| compound | space group | system | theory | remark | result |
|---|---|---|---|---|---|
| SnGeSeTe | P21/m | +2% uniaxial strain along [010] | r2SCAN+rVV10 | - | strain energy E$_s$ 1.694 meV per atom; applied uniaxial stress (σ > 0 for tension) 0.975 GPa |
| tetragonal ordered Cd$_{0.8}$Hg$_{0.2}$Se | I-4m2, no. 119 | - | HSE06 hybrid DFT | - | calculated min. direct gap 1.097 eV |
| orthorhombic Pb$_2$SrS$_3$ | Immm, no. 71 | - | r2SCAN meta-GGA | - | average volume per atom 27.0 Å^3/atom |
| tetragonal CrMn$_2$Ni | P4/mmm, no. 123 | +0.75% [100] uniaxial strain | DFT (PBEsol) | doubtful; without LO-TO splitting | highest optical phonon frequency at Γ 293 cm-1 |